Calculated properties

| formula | symmetry | case | functional | remark | result |
|---|---|---|---|---|---|
| ordered Ga0.5Al0.5P0.5As0.5 (11-20) surface | P3m1, no. 156 | 3.9 Å thin film | PBEsol+D3 | - | electron affinity 3.78 eV |
| Ga4Cr2Sc (101) surface | I4/mmm, no. 139 | 11.8 Å thin film | r²SCAN | doubtful | density of states within about 0.2 eV of the Fermi level 0.434 states/eV per atom; spin polarisation near the Fermi level -16.61 % |
| ordered Cs0.5Rb0.5Na2As0.5P0.5 | C2, no. 5 | - | WC | doubtful: it includes the strain energy of another functional's geometry | energy of mixing from CsRbNa4As2 and CsRbNa4P2 in the Pmm2 structure 0.201 meV/atom |
| Pt5Rh5Nb2 | C2/m, no. 12 | - | PET-MAD-S 1.6 (machine-learned potential) | - | shear modulus (Hill average) 110.0 GPa; Young's modulus (Hill average) 285.4 GPa; Poisson's ratio (Hill average) 0.297; longitudinal speed of sound in a polycrystal 4.955 km/s; transverse speed of sound in a polycrystal 2.662 km/s; elastic Debye temperature 359.4 K |